We ran B3LYP-D4/C-PCM with no outer waters on aqueous-phase [Bi(C6H5N3)(H2O)8]3+ (tricapped trigonal prismatic, singlet, ligand bound by 1 ring N, protonated at ring N; ligand, in any protonation state: benzotriazole) and found that its bond length r(O-H) at the H bearing the most positive charge is 0.972 Å, its zero-point energy (ZPE) is 796.5 kJ/mol and its coordination number of Bi is 9.
We ran B3LYP-D4/C-PCM with no outer waters on the aqueous [CrF3(H2O)3] complex (geometry: octahedral, multiplicity: 4) (remark: a structure keeps a stray imaginary mode) and found that its bond length r(O-H) at the H bearing the most positive charge is 0.973 Å, its zero-point energy (ZPE) is 212.8 kJ/mol and its coordination number of Cr is 6.
We ran B3LYP-D4/C-PCM with no outer waters on [Ni(C7H5N2)(H2O)5]⁺ in aqueous solution (octahedral, triplet, ligand bound by 1 ring N; ligand, in any protonation state: benzimidazole) and found that its bond length r(O-H) at the H bearing the most positive charge is 0.971 Å, its zero-point energy (ZPE) is 607.7 kJ/mol and its coordination number of Ni is 6.
When aqueous [Sb(C4H4O6)(OH)(H2O)] (seesaw, singlet, ligand bound by 1 alcohol O and 1 carboxyl O, protonated at alcohol O and carboxyl O; ligand, in any protonation state: L-tartrate) is calculated with B3LYP-D4/C-PCM with no outer waters, the bond length r(O-H) at the H bearing the most positive charge is 0.972 Å, the zero-point energy (ZPE) is 340.6 kJ/mol and the coordination number of Sb is 4.